{"formula": "RuCuAl4", "sg": "R-3m", "case": "neutral Ru vacancy, 24-atom cell", "xc": "DFT (LDA)", "electronic DOS in a window of about ±0.4 eV centered on the Fermi energy [states/eV per atom]": 0.383}
{"formula": "MoP", "sg": "P3m1", "case": "neutral Mo interstitial, 36-atom cell", "xc": "DFT-PBEsol", "electronic DOS in a window of about ±0.4 eV centered on the Fermi energy [states/eV per atom]": 0.424}
{"formula": "Si2CGe", "sg": "Cm", "case": "neutral Ge vacancy (site 3 of 3), 36-atom cell", "xc": "DFT (LDA)", "electronic DOS in a window of about ±0.4 eV centered on the Fermi energy [states/eV per atom]": 0.162}
{"formula": "NbWS4", "sg": "Pmmn", "case": "neutral W vacancy, 24-atom cell", "xc": "PBE+D3(BJ)", "electronic DOS in a window of about ±0.4 eV centered on the Fermi energy [states/eV per atom]": 0.460}
{"formula": "NbMoSe2S2", "sg": "P3m1", "case": "neutral antisite Se on the Mo sublattice, 24-atom cell", "xc": "GFN1-xTB (tight binding)", "electronic DOS in a window of about ±0.4 eV centered on the Fermi energy [states/eV per atom]": 0.691}
{"formula": "TiPt2PdSi4", "sg": "Pm", "case": "Sb atom occupying a Si lattice site (site 1 of 4), 12.5% Sb", "xc": "DFT (LDA)", "electronic DOS in a window of about ±0.4 eV centered on the Fermi energy [states/eV per atom]": 0.530}
{"formula": "HfTaSi2", "sg": "R-3m", "case": "neutral antisite Ta on the Hf sublattice, 28-atom cell", "xc": "DFT-PBEsol", "electronic DOS in a window of about ±0.4 eV centered on the Fermi energy [states/eV per atom]": 0.505}
{"formula": "Au3Mg2", "sg": "P-3m1", "case": "Pb atom occupying a Mg lattice site, 25% Pb", "xc": "DFT (LDA)", "electronic DOS in a window of about ±0.4 eV centered on the Fermi energy [states/eV per atom]": 0.332}
{"formula": "Pt3PdGe2Si2", "sg": "Pm", "case": "Al atom occupying a Ge lattice site (next to 2 Ge, 2 Pd and 4 Pt), 12.5% Al", "xc": "DFT-r2SCAN", "electronic DOS in a window of about ±0.4 eV centered on the Fermi energy [states/eV per atom]": 0.249}
{"formula": "Au2In2SnSb", "sg": "Amm2", "xc": "DFT-r2SCAN", "electronic DOS in a window of about ±0.4 eV centered on the Fermi energy [states/eV per atom]": 0.373}
{"formula": "InAu2Bi", "sg": "P-6m2", "case": "Cd atom occupying an In lattice site, 1 in 8", "xc": "DFT-r2SCAN", "remark": "doubtful", "electronic DOS in a window of about ±0.4 eV centered on the Fermi energy [states/eV per atom]": 0.311}
{"formula": "ordered Ta0.5Nb0.5P", "sg": "Pmm2", "xc": "rev-vdW-DF2", "electronic DOS in a window of about ±0.4 eV centered on the Fermi energy [states/eV per atom]": 0.246}